formula & space group & theory & remark & calculated electron–hole binding energy counted in the optical gap E$_{opt}$ [eV] \\
\hline
RbZn$_{4}$P$_{3}$ & P4/mmm, No. 123 & the Wannier-Mott model (on r2SCAN's masses and permittivity) & by the Wannier-Mott model & 0.03 \\
BaZn2O3 & Immm & the Wannier-Mott model (on r2SCAN's masses and permittivity) & by the Wannier-Mott model & 0.17 \\
ordered GeSe$_{0.875}$S$_{0.125}$ & P-1, No. 2 & the Wannier-Mott model (on r2SCAN's masses and permittivity) & by the Wannier-Mott model & 0.02 \\
HgZn3O4 & Pmn21 & the Wannier-Mott model (on r2SCAN's masses and permittivity) & by the Wannier-Mott model & 0.01 \\
Ba$_{3}$In$_{4}$O$_{9}$ & R32, No. 155 & the Wannier-Mott model (on r2SCAN's masses and permittivity) & by the Wannier-Mott model & 0.17 \\
ZnBe$_{2}$Se$_{3}$ & Cc, No. 9 & the Wannier-Mott model (on r2SCAN's masses and permittivity) & by the Wannier-Mott model & 0.12 \\
ordered Cd$_{0.25}$Zn$_{0.75}$Se & P-43m, No. 215 & the Wannier-Mott model (on r2SCAN's masses and permittivity) & by the Wannier-Mott model & 0.03 \\
ErZnAsO & P4/nmm, No. 129 & the Wannier-Mott model (on r2SCAN's masses and permittivity) & by the Wannier-Mott model; 4f levels left out & 0.03 \\
Zn$_{3}$Al$_{2}$SeS$_{5}$ & R3, No. 146 & the Wannier-Mott model (on r2SCAN's masses and permittivity) & by the Wannier-Mott model & 0.12 \\
CdSiAsP & I2$_{1}$2$_{1}$2$_{1}$, No. 24 & the Wannier-Mott model (on r2SCAN's masses and permittivity) & by the Wannier-Mott model & 0.02 \\
Zn$_{4}$TeSe$_{2}$S & I-42m, No. 121 & the Wannier-Mott model (on r2SCAN's masses and permittivity) & by the Wannier-Mott model & 0.03 \\
chalcopyrite AgAlTe$_{2}$ & - & the Wannier-Mott model (on r2SCAN's masses and permittivity) & by the Wannier-Mott model & 0.02 \\
ordered Mg$_{0.75}$Zn$_{0.25}$Te & P-43m, No. 215 & the Wannier-Mott model (on r2SCAN's masses and permittivity) & by the Wannier-Mott model & 0.06 \\
Cu$_{2}$GaAlS$_{4}$ & I-4, No. 82 & the Wannier-Mott model (on r2SCAN's masses and permittivity) & by the Wannier-Mott model & 0.06 \\
SrCaSi & Pnma, No. 62 & the Wannier-Mott model (on r2SCAN's masses and permittivity) & by the Wannier-Mott model & 0.01 \\